Relaxed structures from a DFT study of interstitial O near the interface of SiO2 on 4H-SiC(11-20)

They can include metastable forms and reference structures, such as a clean host or a free molecule. Learned potentials proposed many of the starting structures, and made any amorphous part.

A periodic cell (C80H4O58Si106, charge +2), relaxed in r2SCAN:
248
Lattice="10.6618 0 0 0 10.0772 0 0.455 0.5969 26.1351" pbc="T T T"
C 0.998 9.034 0.141
C 8.132 2.11 0.516
C 2.883 2.141 0.582
C 4.582 7.094 0.634
C 6.443 9.524 0.628
Si 8.153 0.216 0.691
Si 3.02 0.302 0.69
Si 4.603 5.195 0.712
C 10.015 7.139 0.684
Si 1.181 7.31 0.73
Si 6.379 7.632 0.668
Si 1.041 2.641 0.762
Si 6.355 2.727 0.766
C 0.944 4.528 0.795
C 6.36 4.603 0.81
Si 9.891 5.26 0.797
O 1.223 10.084 0.948
Si 5.52 0.17 2.196
Si 3.745 2.714 2.216
Si 9.021 2.735 2.153
C 3.716 4.585 2.239
C 7.297 7.12 2.221
Si 3.749 7.728 2.227
Si 9.074 7.758 2.236
C 3.732 9.643 2.207
C 9.096 9.659 2.195
C 0.146 2.108 2.287
C 5.497 2.056 2.266
C 9.03 4.612 2.287
Si 1.944 5.159 2.31
Si 7.259 5.232 2.316
C 1.989 7.066 2.308
Si 0.116 0.293 2.422
C 2.825 2.091 3.743
C 8.162 2.092 3.726
C 6.407 9.626 3.732
Si 2.85 0.206 3.783
Si 8.167 0.206 3.78
Si 1.05 2.725 3.833
Si 6.38 2.7 3.803
C 1.044 4.595 3.827
C 6.372 4.591 3.817
Si 4.606 5.224 3.799
Si 9.93 5.222 3.823
C 4.628 7.126 3.756
C 9.943 7.125 3.767
Si 1.054 7.732 3.811
Si 6.407 7.743 3.776
C 1.073 9.629 3.786
Si 5.504 0.19 5.31
C 0.159 2.08 5.335
C 5.494 2.08 5.321
Si 3.719 2.71 5.318
Si 9.044 2.711 5.314
C 3.714 4.599 5.32
C 9.044 4.597 5.335
C 1.948 7.126 5.325
C 7.278 7.121 5.309
Si 3.727 7.747 5.316
Si 9.049 7.747 5.328
C 3.727 9.636 5.295
C 9.052 9.639 5.302
Si 0.164 0.191 5.36
Si 1.943 5.23 5.362
Si 7.267 5.225 5.353
C 2.824 2.084 6.839
C 8.154 2.084 6.842
C 4.609 7.122 6.838
C 9.94 7.125 6.849
C 6.382 9.634 6.838
Si 2.832 0.192 6.86
Si 8.155 0.192 6.862
Si 1.048 2.71 6.889
Si 6.377 2.708 6.876
C 1.049 4.598 6.876
C 6.379 4.595 6.871
Si 4.606 5.228 6.873
Si 9.936 5.228 6.881
Si 1.055 7.746 6.877
Si 6.385 7.746 6.859
C 1.055 9.634 6.863
Si 0.154 0.193 8.415
C 0.152 2.086 8.412
C 5.485 2.083 8.4
Si 3.709 2.707 8.396
Si 9.039 2.711 8.405
C 3.714 4.595 8.395
C 9.045 4.598 8.398
Si 1.94 5.228 8.424
Si 7.27 5.228 8.415
C 1.943 7.123 8.396
C 7.274 7.123 8.383
Si 3.719 7.745 8.389
Si 9.048 7.749 8.402
C 3.712 9.633 8.383
C 9.041 9.638 8.385
Si 5.487 10.267 8.398
C 2.811 2.078 9.911
C 8.143 2.085 9.931
C 6.381 4.596 9.942
Si 4.606 5.224 9.944
Si 9.938 5.229 9.942
C 4.612 7.118 9.902
C 9.943 7.124 9.925
Si 1.052 7.75 9.944
Si 6.387 7.748 9.929
C 1.036 9.641 9.941
C 6.369 9.637 9.925
Si 2.814 10.264 9.935
Si 8.145 10.268 9.936
Si 1.037 2.71 9.97
Si 6.368 2.708 9.958
C 1.05 4.597 9.95
C 7.298 7.124 11.447
Si 3.721 7.733 11.44
C 5.466 2.087 11.491
C 10.793 2.1 11.52
Si 3.69 2.7 11.453
Si 9.024 2.712 11.481
C 3.715 4.582 11.468
C 9.053 4.599 11.466
Si 1.948 5.23 11.495
Si 7.276 5.227 11.483
C 1.947 7.124 11.464
Si 9.068 7.755 11.474
C 3.697 9.623 11.464
C 9.026 9.642 11.463
Si 5.462 10.272 11.473
Si 10.801 10.279 11.492
C 2.754 2.055 12.923
C 4.664 7.056 12.903
C 8.103 2.068 13.007
C 6.394 4.59 13.03
Si 4.613 5.179 13.019
Si 9.965 5.251 12.989
C 9.967 7.133 13.013
Si 1.085 7.764 13.022
Si 6.398 7.759 12.963
C 1.014 9.64 13.02
C 6.321 9.65 12.999
Si 8.099 10.248 13.004
Si 2.78 10.254 13.005
Si 1.037 2.746 13.079
Si 6.349 2.709 13.058
C 1.096 4.642 13.059
Si 3.863 7.699 14.4
Si 3.581 2.613 14.455
Si 8.991 2.751 14.462
C 9.05 4.63 14.495
Si 7.299 5.317 14.515
C 2.083 7.225 14.534
C 7.274 7.176 14.504
Si 9.032 7.723 14.544
C 3.733 9.541 14.493
C 9.001 9.578 14.481
Si 10.71 10.24 14.527
C 5.371 2.06 14.584
C 10.738 2.058 14.599
C 3.735 4.518 14.595
Si 2.004 5.346 14.613
Si 5.461 10.241 14.598
H 8.508 9.956 15.385
H 2.876 2.097 15.643
O 4.758 7.268 15.731
O 0.973 5.076 15.84
O 3.072 9.489 15.82
O 6.208 9.474 15.847
O 5.472 2.717 15.898
O 6.439 5.027 15.875
Si 10.028 5.333 15.936
O 9.71 6.944 15.869
O 0.573 9.489 15.878
O 8.47 2.354 15.984
O 0.36 2.45 16.005
Si 4.988 4.311 16.001
Si 6.292 7.825 15.962
Si 1.79 8.424 15.964
Si 9.708 2.821 16.957
O 9.618 4.44 17.24
O 1.639 7.607 17.34
O 4.323 4.65 17.426
O 6.913 7.465 17.417
O 9.726 2.074 18.359
Si 1.679 7.773 18.936
Si 7.099 8.136 18.88
O 8.541 8.888 18.943
Si 4.498 4.275 18.976
O 5.792 9.078 19.092
O 4 2.778 19.24
O 3.26 7.988 19.239
O 6.062 4.334 19.358
O 0.578 8.897 19.351
O 3.595 10.403 19.6
O 1.329 6.451 19.819
Si 4.35 9.02 19.812
Si 9.299 2.097 19.908
O 3.666 5.26 19.931
Si 9.773 9.198 19.961
O 7.738 2.438 20.093
O 7.097 7.094 20.114
Si 3.254 1.746 20.196
O 1.675 2.056 20.22
O 9.647 0.639 20.473
Si 6.85 3.672 20.6
O 10.107 3.175 20.802
Si 2.388 5.711 20.799
Si 0.955 2.995 21.313
O 7.693 4.856 21.294
O 9.602 8.356 21.334
O 4.588 8.661 21.378
O 1.659 4.438 21.47
Si 7.047 6.31 21.515
O 5.826 3.195 21.742
O 3.681 1.786 21.762
O 2.93 6.666 22.013
O 5.527 6.285 22.094
Si 4.354 7.376 22.321
Si 4.96 2.197 22.624
O 7.905 6.99 22.707
Si 8.831 8.292 22.724
O 1.048 2.291 22.796
O 5.811 0.891 23.015
O 7.943 9.565 23.162
Si 7.113 0.644 23.917
O 4.444 7.953 23.855
O 9.961 8.06 23.886
O 8.029 1.984 23.972
O 4.512 2.897 24.013
O 10.03 3.736 24.029
Si 0.869 3.148 24.14
O 2.217 4.068 24.362
O 7.582 4.544 24.426
Si 8.633 3.283 24.722
Si 3.659 3.716 25.079
O 0.854 9.806 25.193
Si 3.982 8.26 25.343
Si 10.087 8.738 25.3
O 6.408 10.437 25.407
O 4.356 5.123 25.513
Si 7.779 5.777 25.486
O 7.527 7.425 25.488
O 9.174 10.039 25.531
O 0.791 2.466 25.624
O 2.544 7.469 25.575
O 3.6 9.904 25.586
H 6.032 2.879 25.742
O 9.389 5.584 25.668
H 1.9 5.471 26.025

A periodic cell (C80H4O58Si106, charge +1, net moment 1 μB), relaxed in r2SCAN:
248
Lattice="10.6618 0 0 0 10.0772 0 0.455 0.5969 26.1351" pbc="T T T"
C 0.896 9.051 0.279
C 8.129 2.109 0.518
C 2.891 2.159 0.578
C 4.576 7.101 0.642
C 6.455 9.521 0.627
Si 8.168 0.209 0.688
Si 2.998 0.302 0.672
Si 4.593 5.207 0.712
C 9.992 7.089 0.675
Si 6.375 7.628 0.661
Si 1.045 2.648 0.767
Si 6.352 2.723 0.767
C 0.936 4.524 0.795
C 6.346 4.597 0.814
Si 9.877 5.255 0.781
Si 1.151 7.369 0.77
O 1.26 0.095 0.983
Si 5.514 0.164 2.186
Si 3.742 2.718 2.206
Si 9.02 2.736 2.152
C 3.709 4.588 2.241
C 7.294 7.118 2.22
Si 3.738 7.732 2.228
Si 9.084 7.748 2.207
C 3.729 9.646 2.208
C 9.11 9.659 2.195
C 0.14 2.121 2.295
C 5.494 2.052 2.268
C 9.022 4.608 2.288
Si 1.932 5.164 2.305
Si 7.256 5.231 2.31
C 1.986 7.057 2.332
Si 0.147 0.295 2.381
C 2.822 2.091 3.742
C 8.159 2.088 3.728
C 6.408 9.625 3.729
Si 2.849 0.203 3.773
Si 8.174 0.199 3.764
Si 1.044 2.726 3.827
Si 6.378 2.697 3.796
C 1.04 4.593 3.832
C 6.367 4.589 3.817
Si 4.6 5.226 3.792
Si 9.926 5.223 3.813
C 4.626 7.127 3.761
C 9.938 7.125 3.768
Si 1.052 7.733 3.81
Si 6.406 7.742 3.766
C 1.071 9.631 3.786
Si 0.164 0.188 5.346
Si 5.504 0.187 5.299
C 0.157 2.079 5.337
C 5.491 2.078 5.321
Si 3.715 2.709 5.309
Si 9.042 2.708 5.306
C 3.71 4.598 5.321
C 9.04 4.595 5.334
Si 7.264 5.224 5.345
C 1.945 7.126 5.334
C 7.275 7.12 5.308
Si 3.725 7.746 5.311
Si 9.048 7.746 5.317
C 3.726 9.635 5.296
C 9.05 9.638 5.302
Si 1.938 5.231 5.355
C 2.821 2.083 6.838
C 8.151 2.083 6.842
C 4.607 7.121 6.84
C 9.938 7.123 6.85
C 6.381 9.633 6.837
Si 2.83 0.19 6.852
Si 8.155 0.189 6.852
Si 1.044 2.708 6.882
Si 6.374 2.705 6.869
C 1.046 4.596 6.877
C 6.376 4.594 6.871
Si 4.603 5.226 6.866
Si 9.932 5.227 6.873
Si 1.053 7.745 6.874
Si 6.384 7.745 6.851
C 1.053 9.634 6.863
Si 0.153 0.191 8.408
C 0.15 2.084 8.413
C 5.483 2.081 8.399
Si 3.706 2.705 8.389
Si 9.036 2.708 8.399
C 3.712 4.594 8.395
C 9.043 4.596 8.398
Si 1.937 5.226 8.418
Si 7.267 5.226 8.408
C 1.941 7.122 8.399
C 7.272 7.121 8.382
Si 3.717 7.744 8.383
Si 9.047 7.747 8.395
C 3.71 9.632 8.382
C 9.039 9.636 8.384
Si 5.486 10.264 8.389
C 2.809 2.077 9.91
C 8.141 2.083 9.931
C 1.048 4.596 9.95
C 6.379 4.594 9.941
Si 4.604 5.223 9.938
Si 9.936 5.227 9.936
C 4.61 7.116 9.903
C 9.941 7.123 9.924
Si 1.051 7.748 9.94
Si 6.385 7.746 9.923
C 1.034 9.64 9.94
C 6.367 9.635 9.924
Si 2.812 10.262 9.929
Si 8.144 10.265 9.93
Si 1.035 2.709 9.965
Si 6.365 2.706 9.951
Si 3.687 2.699 11.447
C 7.296 7.123 11.446
Si 3.72 7.731 11.436
C 5.464 2.085 11.489
C 10.791 2.099 11.519
Si 9.021 2.71 11.476
C 3.713 4.58 11.467
C 9.051 4.597 11.464
Si 1.947 5.229 11.49
Si 7.274 5.226 11.477
C 1.945 7.122 11.464
Si 9.066 7.754 11.469
C 3.696 9.621 11.462
C 9.025 9.64 11.462
Si 5.46 10.27 11.467
Si 10.8 10.277 11.487
C 2.752 2.053 12.922
C 4.663 7.054 12.903
C 8.101 2.066 13.006
C 6.393 4.588 13.028
Si 4.612 5.177 13.015
Si 9.963 5.249 12.985
C 9.966 7.132 13.012
Si 1.084 7.762 13.02
Si 6.397 7.757 12.96
C 1.013 9.638 13.019
C 6.32 9.648 12.997
Si 8.098 10.246 12.999
Si 2.779 10.252 13.001
Si 1.035 2.744 13.075
Si 6.347 2.707 13.053
C 1.094 4.64 13.058
Si 3.863 7.698 14.399
Si 3.58 2.611 14.451
Si 8.989 2.749 14.459
C 9.048 4.628 14.493
Si 7.297 5.316 14.511
C 2.083 7.224 14.535
C 7.273 7.175 14.503
Si 9.031 7.721 14.541
C 3.732 9.539 14.49
C 9 9.576 14.478
Si 10.709 10.238 14.524
C 5.369 2.058 14.58
C 10.736 2.056 14.597
C 3.734 4.516 14.594
Si 2.003 5.344 14.61
Si 5.46 10.239 14.593
H 8.508 9.954 15.382
H 2.877 2.097 15.641
O 4.759 7.269 15.731
O 0.972 5.074 15.838
O 3.071 9.489 15.818
O 6.208 9.475 15.844
O 5.472 2.714 15.895
O 6.438 5.025 15.872
Si 10.026 5.331 15.932
O 9.709 6.941 15.866
O 0.572 9.488 15.875
O 0.357 2.448 16.004
O 8.468 2.353 15.982
Si 4.988 4.308 16.001
Si 6.293 7.826 15.965
Si 1.79 8.422 15.965
Si 9.705 2.818 16.958
O 9.616 4.438 17.236
O 1.64 7.609 17.342
O 4.325 4.646 17.425
O 6.917 7.469 17.418
O 9.72 2.073 18.358
Si 1.681 7.778 18.942
Si 7.103 8.129 18.891
Si 4.504 4.282 18.979
O 8.544 8.88 18.955
O 5.796 9.071 19.097
O 3.258 8.01 19.236
O 3.974 2.8 19.252
O 6.072 4.319 19.344
O 0.574 8.896 19.351
O 3.631 10.419 19.602
O 1.341 6.451 19.816
Si 4.358 9.024 19.827
Si 9.304 2.098 19.914
O 3.692 5.294 19.919
Si 9.773 9.192 19.98
O 7.746 2.443 20.1
O 7.093 7.082 20.116
Si 3.26 1.748 20.215
O 1.675 2.026 20.232
O 9.65 0.639 20.472
Si 6.851 3.674 20.605
O 10.122 3.18 20.79
Si 2.406 5.714 20.797
Si 0.966 2.986 21.318
O 7.689 4.86 21.295
O 9.613 8.354 21.349
O 1.69 4.423 21.44
O 4.586 8.659 21.388
Si 7.05 6.317 21.533
O 5.813 3.202 21.729
O 3.688 1.787 21.775
O 2.934 6.665 22.013
O 5.531 6.298 22.11
Si 4.352 7.383 22.35
Si 4.968 2.204 22.641
O 7.92 6.995 22.708
O 1.053 2.294 22.797
Si 8.851 8.298 22.755
O 5.833 0.908 23.018
O 7.948 9.576 23.139
Si 7.142 0.655 23.921
O 4.42 7.955 23.874
O 9.962 8.074 23.912
O 8.049 2 23.955
O 4.521 2.923 24.013
O 10.032 3.737 24.009
Si 0.869 3.148 24.148
O 2.22 4.065 24.354
O 7.56 4.538 24.416
Si 8.639 3.297 24.726
Si 3.659 3.728 25.089
O 0.94 9.747 25.144
Si 10.198 8.809 25.301
Si 3.957 8.303 25.365
O 6.449 10.451 25.403
O 4.352 5.142 25.506
Si 7.761 5.766 25.487
O 7.495 7.403 25.48
O 9.192 10.057 25.528
O 0.78 2.477 25.63
O 2.541 7.499 25.628
O 3.713 9.955 25.566
H 6.027 2.87 25.747
O 9.362 5.518 25.671
H 1.895 5.492 26.037

A periodic cell (C80H4O58Si106, charge +2), relaxed in r2SCAN:
248
Lattice="10.6618 0 0 0 10.0772 0 0.455 0.5969 26.1351" pbc="T T T"
C 8.156 2.109 0.507
C 2.831 2.076 0.605
C 4.583 7.11 0.587
C 6.482 9.558 0.618
Si 2.845 0.206 0.687
Si 8.214 0.203 0.696
Si 1.037 2.623 0.74
Si 6.374 2.741 0.747
Si 4.596 5.206 0.688
C 0.973 4.524 0.763
C 6.386 4.655 0.776
Si 9.978 5.314 0.843
C 10.013 7.211 0.765
Si 6.364 7.696 0.752
Si 1.089 7.779 0.822
O 1.17 9.562 0.986
Si 9.048 2.721 2.149
Si 5.497 0.196 2.174
C 0.166 2.047 2.247
C 5.496 2.085 2.241
Si 3.723 2.705 2.2
C 3.715 4.597 2.219
Si 3.732 7.741 2.233
C 3.714 9.644 2.197
C 9.086 9.667 2.236
Si 0.169 0.196 2.333
C 9.051 4.615 2.281
Si 1.935 5.203 2.265
Si 7.276 5.244 2.323
C 1.956 7.114 2.282
C 7.284 7.131 2.261
Si 9.057 7.785 2.305
C 2.831 2.087 3.742
C 8.163 2.103 3.719
C 6.391 9.643 3.723
Si 2.844 0.196 3.782
Si 8.164 0.217 3.784
Si 1.055 2.708 3.804
Si 6.381 2.707 3.793
C 1.052 4.594 3.798
C 6.373 4.596 3.806
Si 4.6 5.224 3.788
Si 9.938 5.223 3.831
C 4.615 7.125 3.756
C 9.943 7.127 3.801
Si 1.062 7.738 3.833
Si 6.386 7.759 3.802
C 1.067 9.629 3.801
Si 5.497 0.195 5.308
C 0.159 2.086 5.321
C 5.494 2.085 5.314
Si 3.717 2.709 5.313
Si 9.045 2.715 5.311
C 3.715 4.597 5.313
C 9.042 4.6 5.336
Si 1.941 5.223 5.349
C 1.947 7.118 5.337
C 7.271 7.128 5.319
Si 3.72 7.747 5.322
Si 9.045 7.755 5.347
C 3.723 9.635 5.3
C 9.043 9.645 5.31
Si 0.16 0.194 5.35
Si 7.265 5.23 5.352
C 2.822 2.085 6.836
C 8.153 2.087 6.84
C 4.606 7.122 6.841
C 6.378 9.638 6.838
Si 2.826 0.192 6.86
Si 8.152 0.195 6.865
Si 1.045 2.71 6.88
Si 6.376 2.709 6.872
C 1.047 4.597 6.869
C 6.377 4.597 6.868
Si 4.603 5.228 6.87
Si 9.934 5.23 6.883
C 9.936 7.126 6.862
Si 1.051 7.748 6.883
Si 6.38 7.75 6.868
C 1.049 9.636 6.863
Si 0.151 0.193 8.415
Si 5.483 0.191 8.398
C 0.15 2.087 8.408
C 5.483 2.085 8.397
Si 3.705 2.707 8.394
Si 9.037 2.711 8.404
C 3.712 4.595 8.393
C 9.043 4.599 8.399
Si 1.938 5.228 8.42
Si 7.267 5.23 8.415
C 1.94 7.124 8.4
C 7.27 7.124 8.389
Si 3.715 7.746 8.392
Si 9.045 7.751 8.411
C 3.708 9.634 8.384
C 9.037 9.639 8.39
C 2.808 2.079 9.91
C 8.14 2.086 9.931
C 1.048 4.597 9.949
C 6.379 4.596 9.942
Si 4.603 5.224 9.943
Si 9.936 5.23 9.943
C 4.609 7.118 9.905
C 9.94 7.124 9.931
Si 6.383 7.749 9.933
Si 1.049 7.75 9.948
C 1.033 9.642 9.942
C 6.366 9.638 9.927
Si 2.811 10.264 9.936
Si 8.142 10.268 9.938
Si 1.035 2.71 9.968
Si 6.365 2.708 9.956
Si 3.719 7.733 11.442
C 5.463 2.086 11.491
C 10.791 2.1 11.52
Si 3.687 2.7 11.452
Si 9.021 2.711 11.48
C 3.712 4.582 11.469
C 9.05 4.599 11.467
Si 1.946 5.23 11.495
Si 7.273 5.227 11.483
C 1.944 7.123 11.467
C 7.295 7.124 11.451
Si 9.065 7.755 11.479
C 3.695 9.623 11.465
C 9.024 9.641 11.466
Si 5.459 10.272 11.474
Si 10.798 10.279 11.494
C 2.751 2.054 12.924
C 4.662 7.055 12.906
C 8.101 2.067 13.006
C 6.392 4.589 13.032
Si 4.611 5.178 13.02
Si 9.963 5.25 12.991
C 9.965 7.132 13.018
Si 1.083 7.763 13.024
Si 6.396 7.758 12.967
C 1.012 9.639 13.023
C 6.319 9.649 13.001
Si 8.097 10.247 13.006
Si 2.778 10.253 13.006
Si 1.034 2.745 13.08
Si 6.347 2.707 13.057
C 1.093 4.641 13.06
Si 3.862 7.698 14.403
Si 3.58 2.611 14.455
Si 8.987 2.749 14.459
C 9.047 4.628 14.497
Si 7.297 5.316 14.516
C 2.082 7.224 14.536
C 7.272 7.175 14.51
Si 9.031 7.72 14.549
C 3.732 9.54 14.493
C 8.999 9.576 14.484
Si 10.708 10.237 14.53
C 5.369 2.058 14.584
C 10.734 2.055 14.601
C 3.734 4.516 14.599
Si 2.002 5.344 14.615
Si 5.46 10.24 14.599
H 8.506 9.956 15.387
H 2.874 2.095 15.644
O 4.755 7.268 15.736
O 0.971 5.071 15.842
O 3.07 9.491 15.819
O 5.472 2.713 15.898
O 6.438 5.025 15.878
Si 10.026 5.328 15.938
O 9.707 6.939 15.874
O 0.57 9.484 15.881
O 6.206 9.473 15.851
O 0.351 2.444 16.011
O 8.459 2.352 15.979
Si 4.989 4.306 16.002
Si 6.289 7.825 15.969
Si 1.791 8.423 15.962
Si 9.694 2.813 16.957
O 9.614 4.432 17.243
O 1.657 7.605 17.339
O 4.333 4.636 17.434
O 6.906 7.469 17.431
O 9.687 2.058 18.356
Si 1.687 7.771 18.934
Si 7.093 8.133 18.896
Si 4.514 4.261 18.982
O 8.541 8.872 18.973
O 5.791 9.082 19.11
O 4.05 2.752 19.249
O 3.267 7.975 19.255
O 0.579 8.895 19.331
O 6.074 4.348 19.379
O 3.585 10.389 19.627
O 1.327 6.449 19.812
Si 4.351 9.011 19.833
Si 9.284 2.084 19.91
O 3.656 5.23 19.93
Si 9.787 9.189 19.967
O 7.728 2.432 20.132
O 7.084 7.099 20.139
Si 3.272 1.744 20.206
O 1.698 2.082 20.209
O 9.65 0.63 20.482
Si 6.853 3.682 20.625
O 10.104 3.175 20.777
Si 2.383 5.703 20.792
Si 0.949 3.006 21.294
O 7.699 4.867 21.319
O 9.658 8.338 21.349
O 4.601 8.643 21.397
O 1.638 4.449 21.476
Si 7.043 6.318 21.541
O 3.697 1.784 21.775
O 5.821 3.226 21.769
O 2.931 6.645 22.008
O 5.532 6.286 22.142
O 1.717 9.421 22.192
Si 4.34 7.364 22.34
Si 4.981 2.19 22.635
O 7.904 7.011 22.732
Si 8.884 8.281 22.733
O 1.027 2.281 22.765
O 5.874 0.894 22.977
O 8.013 9.569 23.172
C 1.572 9.74 23.262
Si 7.168 0.659 23.89
O 8.089 1.994 23.945
O 4.364 7.929 23.879
O 4.544 2.848 24.045
O 9.939 8.015 23.967
Si 0.901 3.08 24.149
O 10.091 3.741 24.083
O 2.241 3.999 24.362
O 7.674 4.561 24.429
Si 8.691 3.263 24.735
Si 3.663 3.642 25.109
Si 3.949 8.417 25.336
O 6.504 10.428 25.376
O 4.341 5.073 25.528
Si 7.883 5.762 25.501
Si 9.511 8.39 25.455
O 3.796 10.056 25.519
O 0.833 2.348 25.615
O 7.851 7.587 25.59
O 2.389 7.962 25.639
O 9.337 10 25.584
H 6.063 2.911 25.71
O 9.482 5.657 25.681
H 1.914 5.526 26.006

A periodic cell (C80H4O58Si106, charge +2), relaxed in r2SCAN:
248
Lattice="10.6618 0 0 0 10.0772 0 0.455 0.5969 26.1351" pbc="T T T"
C 8.155 2.108 0.508
C 2.83 2.075 0.605
C 4.581 7.111 0.588
C 6.481 9.557 0.619
Si 2.844 0.205 0.688
Si 8.213 0.202 0.697
Si 1.036 2.621 0.739
Si 6.372 2.74 0.748
Si 4.594 5.205 0.689
C 0.972 4.522 0.764
C 6.384 4.654 0.778
Si 9.977 5.312 0.846
C 10.012 7.209 0.768
Si 6.361 7.695 0.753
Si 1.088 7.775 0.825
O 1.168 9.56 0.986
Si 5.497 0.195 2.175
C 0.165 2.045 2.247
C 5.495 2.083 2.242
Si 3.721 2.704 2.201
Si 9.047 2.72 2.15
C 3.713 4.596 2.22
Si 3.731 7.74 2.234
C 3.713 9.643 2.197
C 9.084 9.666 2.237
Si 0.167 0.194 2.334
C 9.05 4.614 2.283
Si 1.934 5.201 2.266
Si 7.275 5.242 2.325
C 1.955 7.112 2.285
C 7.283 7.13 2.262
Si 9.056 7.783 2.307
C 2.83 2.085 3.743
C 8.162 2.102 3.72
C 6.39 9.642 3.724
Si 2.843 0.195 3.783
Si 8.163 0.216 3.786
Si 1.054 2.706 3.804
Si 6.38 2.706 3.794
C 1.05 4.592 3.799
C 6.372 4.595 3.807
Si 4.599 5.223 3.789
Si 9.937 5.222 3.833
C 4.614 7.124 3.757
C 9.942 7.126 3.803
Si 1.06 7.737 3.835
Si 6.385 7.758 3.804
C 1.066 9.627 3.802
Si 5.496 0.194 5.309
C 0.158 2.084 5.321
C 5.493 2.083 5.314
Si 3.716 2.708 5.314
Si 9.044 2.713 5.312
C 3.714 4.596 5.314
C 9.041 4.599 5.338
C 1.946 7.116 5.339
C 7.27 7.126 5.321
Si 3.719 7.746 5.323
Si 9.044 7.753 5.349
C 3.723 9.634 5.3
C 9.042 9.644 5.311
Si 0.159 0.193 5.351
Si 1.94 5.221 5.35
Si 7.264 5.229 5.353
C 2.821 2.084 6.837
C 8.152 2.086 6.841
C 4.606 7.121 6.842
C 6.377 9.636 6.839
Si 2.826 0.19 6.861
Si 8.151 0.194 6.866
Si 1.044 2.709 6.88
Si 6.375 2.708 6.873
C 1.047 4.596 6.87
C 6.376 4.596 6.869
Si 4.602 5.227 6.871
Si 9.933 5.229 6.884
C 9.936 7.125 6.863
Si 1.05 7.746 6.884
Si 6.379 7.749 6.869
C 1.048 9.635 6.864
Si 0.151 0.192 8.416
C 0.15 2.086 8.409
C 5.482 2.083 8.398
Si 3.705 2.706 8.395
Si 9.036 2.71 8.405
C 3.711 4.594 8.394
C 9.042 4.598 8.4
Si 1.937 5.227 8.421
Si 7.267 5.228 8.416
C 1.939 7.122 8.401
C 7.27 7.123 8.389
Si 3.714 7.745 8.392
Si 9.044 7.75 8.411
C 3.708 9.633 8.385
C 9.037 9.638 8.391
Si 5.482 10.267 8.398
C 2.808 2.077 9.911
C 8.14 2.085 9.932
C 1.048 4.596 9.949
C 6.378 4.595 9.942
Si 4.603 5.223 9.944
Si 9.935 5.228 9.944
C 4.609 7.116 9.906
C 9.94 7.123 9.932
Si 1.049 7.749 9.948
Si 6.383 7.747 9.934
C 1.033 9.64 9.943
C 6.365 9.636 9.928
Si 2.81 10.262 9.937
Si 8.142 10.267 9.939
Si 1.034 2.709 9.968
Si 6.365 2.707 9.957
Si 3.719 7.732 11.443
C 5.463 2.085 11.492
C 10.791 2.099 11.52
Si 3.687 2.699 11.453
Si 9.021 2.71 11.481
C 3.712 4.58 11.469
C 9.05 4.598 11.468
Si 1.946 5.229 11.495
Si 7.274 5.226 11.484
C 1.944 7.122 11.467
C 7.295 7.123 11.452
Si 9.065 7.754 11.479
C 3.695 9.621 11.466
C 9.024 9.64 11.467
Si 5.459 10.271 11.475
Si 10.798 10.277 11.495
C 2.752 2.053 12.925
C 4.663 7.054 12.906
C 8.101 2.066 13.006
C 6.392 4.588 13.032
Si 4.612 5.177 13.02
Si 9.963 5.249 12.991
C 9.965 7.131 13.018
Si 1.083 7.762 13.025
Si 6.397 7.757 12.967
C 1.012 9.638 13.024
C 6.319 9.648 13.002
Si 8.098 10.246 13.006
Si 2.778 10.252 13.006
Si 1.035 2.743 13.08
Si 6.347 2.706 13.058
C 1.094 4.639 13.061
Si 3.863 7.697 14.403
Si 3.58 2.61 14.456
Si 8.988 2.748 14.46
C 9.048 4.627 14.497
Si 7.298 5.315 14.516
C 2.083 7.222 14.536
C 7.272 7.174 14.509
Si 9.031 7.719 14.549
C 3.733 9.539 14.494
C 8.999 9.575 14.484
Si 10.708 10.236 14.531
C 5.369 2.057 14.585
C 10.734 2.054 14.602
C 3.734 4.516 14.599
Si 2.002 5.343 14.615
Si 5.46 10.239 14.6
H 8.506 9.955 15.388
H 2.874 2.095 15.644
O 4.757 7.267 15.736
O 0.972 5.07 15.843
O 3.071 9.49 15.82
O 5.471 2.713 15.9
O 6.44 5.024 15.877
Si 10.026 5.327 15.939
O 9.707 6.938 15.875
O 0.57 9.482 15.882
O 6.207 9.472 15.851
O 0.351 2.443 16.012
O 8.46 2.351 15.979
Si 4.99 4.307 16.002
Si 6.291 7.824 15.968
Si 1.792 8.421 15.963
Si 9.695 2.813 16.957
O 9.614 4.432 17.243
O 1.661 7.6 17.339
O 4.335 4.643 17.434
O 6.911 7.467 17.428
O 9.688 2.058 18.357
Si 1.681 7.78 18.933
Si 7.095 8.127 18.896
Si 4.514 4.282 18.984
O 8.536 8.876 18.981
O 5.792 9.07 19.111
O 4.031 2.784 19.266
O 3.256 7.996 19.259
O 0.565 8.901 19.308
O 6.076 4.353 19.379
O 3.62 10.412 19.606
O 1.324 6.462 19.819
Si 4.351 9.02 19.833
Si 9.286 2.091 19.911
O 3.669 5.27 19.925
Si 9.786 9.196 19.968
O 7.73 2.436 20.13
O 7.091 7.087 20.134
Si 3.27 1.749 20.206
O 1.692 2.071 20.21
O 9.648 0.636 20.485
Si 6.85 3.682 20.625
O 10.107 3.183 20.774
Si 2.387 5.716 20.79
Si 0.953 3.008 21.291
O 7.695 4.862 21.329
O 9.675 8.35 21.356
O 4.596 8.652 21.399
O 1.657 4.445 21.461
Si 7.045 6.317 21.54
O 3.691 1.776 21.778
O 5.812 3.221 21.762
O 2.928 6.656 22.013
O 5.533 6.292 22.14
Si 4.343 7.37 22.342
C 1.739 9.529 22.278
Si 4.976 2.187 22.634
O 7.908 7.016 22.724
Si 8.889 8.285 22.735
O 1.027 2.287 22.763
O 5.872 0.893 22.979
O 8.014 9.571 23.172
O 1.637 9.629 23.396
Si 7.167 0.659 23.891
O 8.088 1.995 23.946
O 4.371 7.928 23.882
O 4.541 2.849 24.043
O 9.936 8.012 23.972
Si 0.9 3.083 24.146
O 10.09 3.743 24.086
O 2.239 4.003 24.363
O 7.672 4.562 24.43
Si 8.689 3.264 24.736
Si 3.661 3.643 25.109
Si 3.946 8.417 25.336
O 6.502 10.427 25.377
O 4.341 5.072 25.528
Si 7.881 5.761 25.504
Si 9.508 8.387 25.458
O 3.787 10.056 25.516
O 0.836 2.345 25.611
O 7.849 7.586 25.592
O 2.388 7.96 25.643
O 9.338 9.998 25.586
H 6.062 2.91 25.71
O 9.479 5.656 25.684
H 1.912 5.525 26.008
